Computed values

Compound  Space group  System  Method  Remark  Result  measured
Sb  R-3m  (0001) slab, A7 structure, 19.4 Å slab, relaxed in the 1×1 cell, cut between atomic planes 2.37 Å apart  r2SCAN  -  electron work function 4.22 eV  Sb (rhombohedral, R-3m): work function 4.55 eV
rock salt Zn0.67Mg0.33O with Se on 2.08% of the anion sites  -  no applied stress, one SQS realization with cell contents Zn32Mg16O47Se  HSE06 on r²SCAN+rVV10 geometries  not checked against measurements  valence-band-edge shift from the wurtzite phase, referenced to the anions 0.39 eV; conduction band minimum relative to that of the wurtzite phase, anion-aligned 0.56 eV  -
gas-phase protolysis Pt(CH3)2CpI + HI → Pt(CH3)CpI2 + CH4  -  -  PW6B95-D3(BJ)//ωB97X-D3(BJ)  the same calculation in ωB97M-V missed its lab check on transition metals' reaction enthalpies  enthalpy change from reactants to products at 298 K -106.8 kJ mol⁻¹  -
quartz (SiO2)  P3221  (Mg_Si–K_i) defect complex, charge 0, spin 1/2, about C1 symmetry, nucleus: K with 9 O at 2.43 to 3.07 Å and 1 Mg at 2.78 Å, part of the defect, 4.28 Å from the atom with the most spin  PBEsol on HSE06 geometries  HSE06, which gave the structure, may spread the hole too far; the isotropic part lacks core polarization  isotropic ³⁹K hyperfine coupling a 2.21 MHz; b for ³⁹K (A∥ = a + 2b) 0.94 MHz  -
hexagonal La2O3  -  (F_O–Vac_O) defect complex, charge -3, spin 1, on the O site with 6 La at a mean 2.73 Å and the O site with 4 La at a mean 2.39 Å, about C1 symmetry, nucleus: La with 6 O at 2.41 to 3.16 Å, 3.75 Å from the atom with the most spin  DD-PBE0 on HSE06 geometries  the ground state is unsure  site spin magnetisation (Voronoi-cell integration) 0.230 electrons  -
ordered Hf0.5Zr0.5O2  Pc  C_O defect, 1Hf+2Zr-coordinated O site (mean 2.11 Å), net spin polarization 1 μB in the +1 charge state and 0 μB in the 0 charge state, +1 state taken in its metastable configuration  HISS  one charge is never the lowest (negative U); such values missed their lab check  vertical emission energy for recombination of a conduction band electron with the defect in charge state +1 1.69 eV; vertical optical transition energy for electron ionization at q = 0 4.00 eV  -
otherwise H-passivated (110) surface of Si  -  band of the Si-H stretch of SiH bonded to three Si (one mode per cell) beside the reacting site before the step SbH3(g) → SbH2* + H* (at two bonded surface atoms (bare Si and bare Si)), cell covering 1.3 square nanometres  PBEsol  -  harmonic vibrational frequency 2091 cm⁻¹  -
a-InGaO (In:Ga = 2:1)  -  O atom (bonded to 3 In and 1 Ga; 3.21 Å from the defect) at interstitial H (charge -1; as H on metal; nearest metals In at 1.8 Å, In at 1.8 Å, Ga at 3.0 Å, Ga at 3.1 Å and In at 3.3 Å)  r2SCAN  not checked against measurements; a learned potential made the glass; usually not the lowest form at this charge; without the cell's charged background, about 0.2 eV higher per unit of positive charge; with the core hole its sign may differ  O 1s binding energy shift in the initial-state approximation, relative to the O mean in the pristine film -0.10 eV; initial-state ΔBE(O 1s) vs. the same atom without the defect 0.08 eV  -
reaction Ru(CH2CHCHCH2)(PhEt)* → Ru(CH2CHCHCH2)* + PhEt* on Ru(10-15) precovered with 1.2 PhEt per nm²  -  1.69 nm² cell, PhEt: ethylbenzene  r²SCAN+rVV10//rev-vdW-DF2  the same calculation in rev-vdW-DF2 missed its lab check on clean surfaces' barriers; an adsorbate's ring lies on the surface, and has nearly left its metal; the barrier may be too high, as the path starts above the reactants' lowest state; the saddle has no imaginary mode on a rigid slab  activation energy (Ea) relative to the adsorbed reactant state 1.08 eV  -
gaseous Ru(cyclo[C(CHCH3)CHCHCHCH])(cyclo[CHCHCHCHN])  -  -  ωB97M-V//ωB97X-D3(BJ)  -  lowest-energy spin multiplicity 2  -
clean Mo(110)  -  F atom (in C4F4; bonded to C, and to Mo of the surface; one of 2 alike) of reacted hexafluorobutadiene (split into C4F4 (on Mo) and 2 × F (on Mo)), adsorption density 0.89 nm⁻²  PBEsol ΔSCF on r²SCAN+rVV10 geometries  not checked against measurements; other products may be lower  ΔEB(F 1s) + Φ(adsorbate-free surface), relative to gaseous C4F6 F bonded to C at 1.31 Å -4.71 eV  -
HI* → H* + I* bond scission on Si-terminated NiSi2 (111) pre-covered with 6.9 I nm⁻²  -  1.15 nm² of surface per periodic cell  optB88-vdW//rev-vdW-DF2  not checked against measurements; an adsorbed state may be short-lived  energy of reaction with all species adsorbed separately -0.84 eV  -
the aqueous cleavage of the Ti-O bond of TiF3-OSi(OH)3 (a cluster model of a silicate of Ti) by F⁻  -  3 further explicit waters, etchant at 1 mol/L, a path on which the metal first binds the new group  ωB97M-V/SMD//B3LYP-D4  this method missed its lab check; includes the metal's uptake of water; the metal may hold too few waters; forms with a further bridge, which can be much lower, were left out  Gibbs energy change ΔG for forming the prereaction complex from the separated reactants at 25 °C -57.0 kJ mol⁻¹; first transition-state Gibbs energy referenced to infinitely separated reactants (titanium–fluorine bond formation and 2 hydrogen transfers, 25 °C) -18.6 kJ mol⁻¹; ΔG of the intermediate vs. separated reactants (bond intact, new ligand other than H2O on the metal, 25 °C) -59.9 kJ mol⁻¹; Gibbs free energy of the product complex relative to the separated reactants at 25 °C -64.7 kJ mol⁻¹  -
rhombohedral YOF  -  Pt_Y defect, using elemental reference phases for the atomic chemical potentials  rev-vdW-DF2 with HSE06 band edges  not checked against measurements  defect formation enthalpy with the Fermi energy at midgap 9.67 eV; ground-state defect charge for EF − EV = Eg/2 -1 e  -
TaBr5 adsorbed on Al-terminated Al3Ta(110) precovered with 7.2 CH3 per nm²  -  1.4 nm² cell  rev-vdW-DF2  this method missed its lab check on clean surfaces; an adsorbed state may be short-lived; the layer has a lower arrangement that the search missed  adsorbate binding energy (negative = attractive) -0.47 eV  -
periclase (MgO)  -  Rh_Mg defect, μ_tot(q = +1) = 0 μB, μ_tot(q = 0) = 1 μB  HSE06  from an extrapolated curve; such barriers missed their lab check, and real ones can be far lower  electron capture barrier Eb (classical, CCD, initial charge state q = +1) 0.19 eV  -
elementary step SiHCl3(ads) → SiCl3(ads) + H(ads) on PF3-precovered (2.9 nm⁻²) δ-Ni2Si(100) with Ni termination, indexed in the b < a < c setting  -  1.05 nm² of surface per periodic cell  harmonic transition-state theory on RPBE//rev-vdW-DF2  the layer rearranges into a higher form than its reference, and a lower one may exist  log10 kb (s⁻¹ per site, unit coverages) at 300 °C 10.2; decadic logarithm of the reactive sticking coefficient at 300 °C in the absence of blocking by the layer -5.9  -
reaction [Zn(NH2OH)2(H2O)4]²⁺ + NH2OH ⇌ [Zn(NH2OH)3(H2O)3]²⁺ + H2O in aqueous solution  -  ligand, in any protonation state: hydroxylamine  PBE0-D3(BJ)/SMD//B3LYP-D4 with no outer waters  the same calculation in ωB97M-V/SMD missed its lab check; the method's mean absolute error on like measurements is 10.0 log units; a structure keeps a stray imaginary mode  log K for binding at 25 °C 2.0  -
gas-phase formation of InH(CH3)2 and GeH3CH3 from In(CH3)3 and GeH4 via ligand exchange  -  -  transition-state theory with Eckart tunneling on CCSD(T)//ωB97X-D3(BJ)  not checked against measurements; its basis overbinds saddles with such heavy atoms, so the barrier is probably too low  base-10 logarithm of the limiting high-pressure rate constant k∞ in cm³ molecule⁻¹ s⁻¹ at 100 °C -33.6; base-10 logarithm of the limiting high-pressure rate constant k∞ in cm³ molecule⁻¹ s⁻¹ at 200 °C -29.4; base-10 logarithm of the limiting high-pressure rate constant k∞ in cm³ molecule⁻¹ s⁻¹ at 300 °C -26.7; base-10 logarithm of the limiting high-pressure rate constant k∞ in cm³ molecule⁻¹ s⁻¹ at 400 °C -24.7  -
zinc-blende GaP  F-43m  Ru on Ga's site, charge -1, spin 1, about C3v symmetry, nucleus: P with 1 Ru at 2.27 Å and 3 Ga at 2.36 to 2.37 Å, 2.27 Å from the atom with the most spin  HSE06  the ground state is unsure  site spin magnetisation (Voronoi-cell integration) 0.019 electrons; s-projected spin magnetization within the atom's PAW sphere -0.004 electrons; p-orbital spin population in the atom's PAW sphere -0.020 electrons; Nd↑ − Nd↓ in the atom's PAW sphere 0.013 electrons  -
NH2 on CO-precovered Ir(111) (7.8 CO/nm²)  -  1.03 nm² of surface per periodic cell  RPBE//rev-vdW-DF2  the same calculation in rev-vdW-DF2 missed its lab check on clean surfaces; the layer rearranges into a higher form than its reference, and a lower one may exist  formation energy ΔEf with respect to gaseous NH3 and H2 0.65 eV; weakening of adsorption relative to the clean surface (positive if weaker) 0.57 eV  -
4H-SiC  P63mc  (Mg_Si–N_C) defect complex, 4H polytype, charge 0, spin 1/2, on the hexagonal site of C and the quasi-cubic site of Si, about C1 symmetry, nucleus: C with 3 Si at 1.85 to 1.87 Å and 1 Mg at 2.18 Å, with the most spin  HSE06  -  isotropic ¹³C hyperfine coupling constant 45.7 MHz; ¹³C anisotropic hyperfine parameter b (A∥ = a + 2b) 51.4 MHz; site spin magnetisation (Voronoi-cell integration) 0.546 electrons; s-projected spin magnetization within the atom's PAW sphere 0.016 electrons; p-orbital spin population in the atom's PAW sphere 0.289 electrons  -
SF6/θ-TaN(0001) with a full monolayer of NH on the next-layer N positions  -  coverage 1.12 × 10¹⁴ cm⁻², molecular state  r²SCAN+rVV10  not checked against measurements; an idealized termination; at best metastable, as a reacted form is lower in r2SCAN+rVV10  electronic adsorption energy ΔE_ads, exothermic negative -0.26 eV  -
W2C  P-31m  interstitial Sb  r2SCAN  -  Bader charge on Sb 0.18 e; local magnetic moment on Sb 0 Bohr magnetons; relaxation volume ΔV_rel 21.1 Å³; minimum Sb-C distance 2.40 Å; minimum Sb-W distance 2.58 Å  -
clean surface of HfO2 in the amorphous phase  -  surface Hf atom (bonded to 5 O, and to O of the adsorbate; 1.7 Å below the adsorbate-free surface's top heavy atom) beside reacted acetic acid (split into C2H3O2 (on Hf) and H (on O)), adsorption density 0.84 nm⁻²  HSE06 ΔSCF on r²SCAN+rVV10 geometries  its lab check passed, but had no case like this; one small patch, and a learned potential made the glass; other products may be lower; less sure for a transition metal in a compound  binding energy offset of the hafnium 4f7/2 photoemission peak from the substrate's own peak 0.27 eV  -
displacement of 2 H2O from aqueous [Mo(H2O)6]³⁺ by one C2O4²⁻ ion to form [Mo(C2O4)(H2O)4]⁺  -  ligand, in any protonation state: oxalate  r²SCAN-D4/SMD//B3LYP-D4 with 12 explicit outer waters  the same calculation in ωB97M-V/SMD missed its lab check; the method's mean absolute error on like measurements is 2.9 log units  log K for binding at 25 °C 12.5  -
InAlP2 (P-4m2) with Be on 3.12% of the In sites (3.4×10²⁰ cm⁻³)  -  ordered alloy, periodic array of neutral dopants, at the undoped r2SCAN lattice, no spin-orbit coupling  r2SCAN  not checked against measurements  folding-corrected band slope dE/dk at the Fermi surface relative to the undoped band's 0.99; spectral weight of the band crossing EF after unfolding 98 %; Be character of the band at the Fermi surface 0.4 %; band weight on replaced host atom (undoped, at FS) 0.5 %  -
Hf atom dissolved interstitially in amorphous Ta39Al14N47  -  largest-void insertion with ionic relaxation, mean of the per-site values  PBEsol on r²SCAN geometries  not checked against measurements; a learned potential made the glass; an estimate, as the glass settled further at some sites  solution energy with bulk hafnium as the reference state -0.51 eV  -
amorphous Ga-Zn oxide (Ga:Zn = 1:1)  -  Ga atom (bonded to 4 O at 1.84 to 1.87 Å) (the lower in coupling of 2 such), defect-free, quenched sample 7  LAK on r²SCAN geometries  such values missed their lab check; a learned potential made the glass  ⁷¹Ga C_Q 7.3 MHz  -
Au  Fm-3m  Zr solute substituting for Au at the 60° dislocation with Burgers vector 1/2⟨110⟩, b = 1/2⟨110⟩, line direction ⟨110⟩, slip plane (111), defect spacing of 8.7 Å along the line  PBEsol  -  shortest interatomic distance to Zr in the bulk crystal 2.87 Å; Löwdin charge of Zr in the bulk -0.11 e  -
ZrSi2  Cmcm  -  RPBE on r²SCAN geometries  -  ΔHf -0.63 eV per atom  formation enthalpy -151 kJ/mol (C49, 298 K)
amorphous Ga-Zn oxide (Ga:Zn = 1:5)  -  H atom (of a hydroxyl; nearest O at 0.971 and 2.17 Å; its O has Ga at 1.87 Å (which has 4 O), Zn at 2.16 Å (5 O)) at interstitial H (charge -1; as a hydroxyl; nearest metals Ga at 2.3 Å, Zn at 2.6 Å, Zn at 2.7 Å, Ga at 2.7 Å and Ga at 3.4 Å)  HSE06 on r²SCAN geometries  such values missed their lab check, which had only other elements; a learned potential made the glass; metals trap two of the electrons, and in HSE06 such forms are almost never as stable as charge +1  ²H quadrupolar coupling constant (C_Q) 0.284 MHz; asymmetry parameter η of the electric field gradient tensor 0.05  -